DFT results

methylated amorphous SiO$_2$ with 2.8 × 10¹⁴ Si-CH$_3$/cm² and 1.4 × 10¹⁴ OH/cm² (SiOCH model), reaction Ru(tmm)(CO)3 → Ru(tmm)(CO)2* + CO (Ru(tmm)(CO)3 = tricarbonyl(trimethylenemethane)ruthenium) at a full inhibitor layer of (dimethylamino)trimethylsilane (bound by SiMe3(NMe2) + H* → SiC3H9* + C2H7N; 0.7 per nm²), surface cell area 1.45 nm², p = 10 Pa
functional: transition-state theory on HSE06-D3(BJ)//r2SCAN+rVV10
remark: not checked against measurements; one patch of a glass that a learned potential made; the slab may have a lower form; with estimated vibrations
log10 of the net rate per site in s⁻¹, ignoring competing reactions (150 °C): -16.8
log10 of the net rate per site in s⁻¹, ignoring competing reactions (250 °C): -13.7
log10 of the net rate per site in s⁻¹, ignoring competing reactions (350 °C): -11.6

Er-doped wurtzite AlN with Er on 8.33% of cation sites, unstressed, disorder represented by a single Al$_{44}$Er$_4$N$_{48}$ quasirandom cell
functional: r2SCAN+rVV10
volume per cation site: 21.73 Å³
c/a ratio: 1.587
mean internal parameter u: 0.3843

cubic NiAl in Pm$\bar{3}$m, self-supporting film (orientation (100), thickness 0.72 nm), 5-atomic-layer slab, Al termination on both surfaces, 300 K, current ∥ [011]
functional: PBEsol on rescaled r2SCAN geometries
remark: not checked against measurements; a slightly lower magnetic state may exist
ballistic conductance per width: 11.9 G₀/nm
ballistic conductance per cross-sectional area: 1.29 ×10¹⁵ S/m²
ratio to the bulk's ballistic conductance per area: 1.25
ratio to the bulk's conductivity (at the same constant relaxation time): 1.14

amorphous WO3 with 4.1 OH per nm² (a model of tungsten's native oxide), reaction MoO2Br2 → MoO2Br* + Br*, 1.46 nm² cell, gas at 10 Pa
functional: transition-state theory on ωB97M-V//r2SCAN+rVV10
remark: r2SCAN+rVV10 missed its lab check on sticking probabilities; a lower path may exist; a structure isn't fully relaxed; one patch of a glass that a learned potential made; the product can fall back, so it assumes a further step that takes 1 s; the saddle may be that of another motion; with estimated vibrations
log10 of the net rate per site in s⁻¹, ignoring competing reactions (150 °C): -7.6
log10 of the net rate per site in s⁻¹, ignoring competing reactions (250 °C): -8.9
log10 of the net rate per site in s⁻¹, ignoring competing reactions (350 °C): -9.8
log10 of the net rate per site in s⁻¹, ignoring competing reactions (450 °C): -10.4

Sn substituting for Zn, with H added, near the a-Al$_2$O$_3$/a-InGaZn$_4$O$_7$ interface, 2.3 Å into the a-InGaZn$_4$O$_7$ from interface 1
functional: HSE06 hybrid DFT
remark: one site in one model; not checked against measurements
binding energy (positive if bound) relative to a free H atom (charge +2 before and after): 1.65 eV
binding energy (positive if bound) relative to a free H atom (Fermi level at the VBM of amorphous InGaZn4O7): 4.69 eV
binding energy (positive if bound) relative to a free H atom (Fermi level at mid-gap of amorphous InGaZn4O7): 3.45 eV
binding energy (positive if bound) relative to a free H atom (Fermi level at the CBM of amorphous InGaZn4O7): 2.22 eV

monoclinic GaAl$_7$N$_8$ in Cm, La atom occupying an Al lattice site ($\mathrm{La_{Al}}$), atomically ordered alloy, substitution at the 2a Wyckoff site, 4 neighbouring N atoms, average site–N distance 1.90 Å
functional: HSE06 hybrid DFT
remark: less sure for a partly filled d or f shell; the host's gap may be too narrow
transition level above valence band (+1/0): 0.59 eV
transition level below conduction band (+1/0): 4.64 eV

CH$_2$N on the Si-terminated (10$\bar{1}$2) surface of NbSi$_2$
functional: rev-vdW-DF2
remark: the surface itself rearranges
net Bader charge on the adsorbate: -1.34 e
work function change on adsorption (one adsorbate per 1.53 nm²): -0.22 eV
highest harmonic wavenumber of the adsorbate: 3050 cm-1

m-HfO$_2$, N interstitial defect neighboring a N interstitial defect ($\mathrm{N_{i}}$–$\mathrm{N_{i}}$), charge +2, at a 3-fold site of O, C1 symmetry, local vibrational mode: the 3rd highest of 4
functional: RPBE at r2SCAN's lattice
remark: its lab check passed, but had no case like this
harmonic wavenumber: 1040 cm-1